Computed values

When VZrHfTe₆ [R3, #146] is calculated with r2SCAN+D3(BJ)-ATM (remark: doubtful: it includes the strain energy of another functional's geometry), the E_f is -0.81 eV/atom.
When Ge₂O₃ [R3̄, #148] is calculated with MVS, the onset energy of strong light absorption (abs. coeff. 10/μm) is 4.145 eV, the reflectance (589 nm) is 11.90 %, the index of refraction at 589 nm is 2.053, the extinction coefficient at 589 nm is 0.000, the index of refraction at 193 nm is 1.890 and the extinction coefficient at 193 nm is 0.715.
When the (112̄0) facet of In₂PdIrMg₄ [P6̄m2, #187] (6.9 Å thick layer) is calculated with HSE06 (remark: doubtful: it includes the strain energy of another functional's geometry), the E_surf is 1.03 J/m^2.
We ran r2SCAN+D3(BJ) on a two-dimensional structure of Ta₂HfSe₆ [C2/m, #12] (2 layers thick) and found that its electronic density of states near the Fermi level (within about 0.2 eV) is 0.490 states/eV per atom.
We ran EV93 on the (0 1 0) facet of BiInS₂ [C2/m, #12] (9.3 Å thick layer) and found that its electron affinity (EA) is 4.15 eV.
When the (1 1 0) facet of HgPd [P2₁3, #198] (11.0 Å thick layer) is calculated with HSE06, the work function is 4.42 eV.
We ran PET-MAD-S 1.6 (machine-learned potential) on PtTa₈ [Fmmm, #69] and found that its Hill shear modulus is 59.47 GPa, its isotropic Young's modulus in the Voigt–Reuss–Hill (VRH) scheme is 159.3 GPa, its Poisson's ratio νH in the Hill approximation is 0.340, its vL (polycrystal) is 3.772 km s⁻¹, its polycrystalline shear wave velocity is 1.859 km s⁻¹ and its ΘD (elastic) is 238.8 K.
When Al_Ga⁰ (site 1 of 3) in ordered In₀.₂Ga₀.₆Al₀.₂Sb [P1, #1] (supercell size: 30 atoms) is calculated with r2SCAN, the calculated widest DOS gap near the Fermi level EF is 0.705 eV and the calculated HOMO-LUMO energy gap ΔEHL is 0.705 eV.
We ran MS1 on Ga₅In₂Sb₇ [P1, #1] and found that its calculated HOMO-LUMO energy gap ΔEHL is 0.029 eV.
When Cd substituting for In (site 1 of 2) in In2Al4N5As [P3m1] (1 in 6) is calculated with r2SCAN, the lattice parameter a is 3.341 Å, the lattice parameter c is 17.12 Å, the average distance from the impurity site to the 4 nearest atoms is 2.205 Å and the ΔV/V (per-atom volumes) is -0.257 %.
When LaTi7Ni4 [Cm] (close pair) is calculated with optPBE-vdW (remark: doubtful: it includes the strain energy of another functional's geometry), the binding energy Eb of the defect pair (negative for attraction) is -0.659 eV.
We ran r2SCAN on Al₂ZnY₈ [P1̄, #2] and found that its electronic density of states near the Fermi level (within about 0.4 eV) is 0.961 states/eV per atom.
When Cd_Sr⁰ in CdSrCs₂Cl₆ [Fm3̄m, #225] (40-atom cell, μi = μi(pure element)) is calculated with MACE-MPA-0 (machine-learned potential), the energy of formation is 4.18 eV.
When Br_O (site 3 of 3) in strontium orthostannate [P4₂/ncm, #138] (substitution level 1/16) is calculated with PBEsol, the ΔE_sub is 3.70 eV.
We ran AM05 on Sr substituting for Pb in β-PbO2 [P42/mnm] (1 in 8) and found that its total magnetic moment per cell is 1.999 Bohr magnetons and its highest spin magnetic moment among all atomic sites is 0.445 Bohr magnetons.
We ran r2SCAN+SOC on the (0 1 0) facet of ZrY₅N₆ [C2/m, #12] (5.1 Å thick layer) and found that its electronic density of states near the Fermi level (within about 0.2 eV) is 0.246 states/eV per atom.
When the (112̄0) facet of erbium oxyselenide [P3̄m1, #164] (3.7 Å thick layer) is calculated with PBEsol, the valence band maximum below the vacuum level is 4.76 eV.
We ran r2SCAN on Pb₃Mg₂Se₃Te₂ [Imm2, #44] (remark: doubtful) and found that its electron effective mass is 0.24 m_e.
We ran r2SCAN+SOC on the (110) surface of TiRuIrAl [F-43m] (6.4 Å film) and found that its E_surf is 2.78 J/m^2.
When Bi substituting for S (next to 6 Mg) in Mg6CdZnS8 [P4/mmm] (1 in 16) is calculated with r2SCAN+D3(BJ) (remark: doubtful), the total magnetic moment per cell is 0.333 Bohr magnetons and the highest spin magnetic moment among all atomic sites is 0.110 Bohr magnetons.
When Ti₂Te [I4/mmm, #139] is calculated with HSE06, the electronic density of states near the Fermi level (within about 0.2 eV) is 0.501 states/eV per atom and the avg. Fermi velocity vF is 5.408 10⁵ m/s.
When Se_Te in ordered YTe₀.₅S₀.₅ [R3m, #160] (substitution level 1/13) is calculated with r2SCAN, the ΔE_sub is -0.71 eV.
When Co₃Cr [P6₃/mmc, #194] is calculated with MEAM (force field), the V/N is 11.1 Å3/atom.
We ran r2SCAN on Ge₄Se₅O₃ [P1, #1] (remark: doubtful: the cell and its end members may not have kept one structure) and found that its mixing energy relative to GeO₂ and GeSe₂ in the P41212 structure is 81.36 meV/atom.
We ran PBEsol on In₂ZnRh₂ [P4/mbm, #127] and found that its E_f is -0.36 eV/atom.
When a neutral Sr vacancy in SrIrNiZn [R3m] (32-atom cell, from the pure elements) is calculated with r2SCAN+rVV10, the energy of formation is 3.13 eV.
When Ag_Au (next to 9 Au and 3 Cu) in CuAu₅ [P6̄2m, #189] (substitution level 1/30) is calculated with MACE-MPA-0 (machine-learned potential), the ΔE_sub is -0.06 eV.
We ran r2SCAN+D3(BJ) on V_Ta⁰ in TaHfScO₆ [P4₂nm, #102] (supercell size: 36 atoms) and found that its total magnetic moment per cell is 5 Bohr magnetons and its highest spin magnetic moment among all atomic sites is 1.099 Bohr magnetons.
We ran r2SCAN on V_S⁰ in ordered Mg₀.₂₅Zn₀.₇₅S₀.₂₅Te₀.₇₅ [Amm2, #38] (supercell size: 32 atoms) and found that its mean outward NN displacement Δr around the defect is 0.162 Å and its greatest distance moved by any host atom is 1.168 Å.
When Sn_Cu (site 2 of 2) in enargite-type Cu₃SbS₄ (substitution level 1/12) is calculated with HSE06, the electronic density of states near the Fermi level (within about 0.4 eV) is 0.109 states/eV per atom.
When MoVTi₃C₅ [Cm, #8] is calculated with HSE06, the electronic density of states near the Fermi level (within about 0.4 eV) is 0.246 states/eV per atom and the mixing energy relative to Ti₃V₂C₅ and Ti₃Mo₂C₅ in the C2/m structure is -1.996 meV/atom.
When a neutral B interstitial in La2Zn4Ga3Sn [P-4m2] (30-atom cell) is calculated with r2SCAN+SOC, the electronic density of states near the Fermi level (within about 0.4 eV) is 0.325 states/eV per atom.